## monoclinic HfO$_{2}$ (space group P2$_{1}$/c, #14), Ta–Zr complex (Ta$_{\mathrm{Hf}}$–Zr$_{\mathrm{Hf}}$), charge -1, spin 1, about C1 symmetry, nucleus: O with 2 Hf at 2.00 to 2.08 Å and 1 Ta at 2.12 Å, 2.12 Å from the atom with the most spin
r2SCAN on HSE06 geometries results
remark: in a test radical the isotropic part was over 25% off the all-electron value
isotropic hyperfine parameter a for ¹⁷O: -0.65 MHz
¹⁷O dipolar hyperfine coupling T (A∥ = a$_{iso}$ + 2T): -1.56 MHz

## amorphous In-Ga-Zn oxide (In:Ga:Zn = 1:3:6), O atom (bonded to 1 Ga and 3 Zn; 3.20 Å from the defect) at an O vacancy (charge +2; the missing O was bonded to 1 Ga and 3 Zn; nearest metals Zn at 2.3 Å, Zn at 2.5 Å, Zn at 2.6 Å, Ga at 2.8 Å and Zn at 3.2 Å)
HSE06 on r2SCAN geometries results
remark: such values missed their lab check; a learned potential made the glass; includes a lasting rearrangement of the glass
¹⁷O NMR quadrupolar coupling parameter C_Q: -2.10 MHz

## ZrHfO$_{4}$ (space group Pc, #7), Ag-on-Hf substitution, net spin 0 μB at charge -1 and 1 μB at charge -2
r2SCAN results
remark: from an extrapolated curve; such barriers missed their lab check, and real ones can be far lower
classical barrier to electron trapping by the defect in charge state -1, from configuration-coordinate curves: 1.12 eV

## a-InGaZnO$_{4}$ surface at a coverage of 6.9 OH/nm², band of the Hf-Cl stretch of Cl bonded to Hf (one mode per cell) at the reacting site after the step O-H* + O-HfCl3* → (O)2HfCl2* + HCl (earlier: HfCl4 binds at O-H and loses Cl as HCl), 1.2 nm² cell
rev-vdW-DF2 results
remark: one small patch, and a learned potential made the glass; the product may have lower forms
average length of the bonds undergoing the stretching vibration: 2.377 angstrom

## initially clean Ag(111) after adsorption of 27.8 F atoms per nm², 0.86 nm² cell
r2SCAN+rVV10 results
remark: a rebuilt layer, which a real surface needn't reach; from a provisional projection
average ICOHP(F–Ag) (added F bound to 5 Ag, one or more of which sit over 0.6 Å above it): -0.60 eV
average order of the F–Ag bonds as given by ICOBI for introduced fluorine (coordinated by 5 Ag, at least one exceeding its height by more than 0.6 Å): 0.08

## Al (space group Fm$\bar{3}$m, #225), randomly distributed Nb_Al substitutional defects, 12.0 per 100 lattice sites
PBEsol results
ρ: 3.57 g cm⁻³
ΔV/V$_{0}$ vs. the defect-free crystal with equal site count (uncertainty ≥ 0.5 percentage points): 0.1 %

## AlN, Ge–N complex (Ge$_{\mathrm{Al}}$–N$_{\mathrm{i}}$), charge +1, spin 1/2, about Cs symmetry, nucleus: Al with 4 N at 1.84 to 1.88 Å, 2.54 Å from the atom with the most spin, mean of 2 alike
HSE06 results
remark: the isotropic part lacks core polarization
aluminum-27 A-tensor principal value closest to zero: 46.7 MHz
aluminum-27 A-tensor principal value ranked second by magnitude: 47.2 MHz
largest-magnitude principal component of A(²⁷Al): 72.2 MHz

## amorphous In-Ga oxide (In:Ga = 1:2), In atom (bonded to 6 O at 2.07 to 2.53 Å), defect-free, quenched sample 8
r2SCAN with semicore states results
remark: such values missed their lab check, which had only other elements; a learned potential made the glass; the sign means little, as η is near 1
¹¹⁵In C_Q: 332 MHz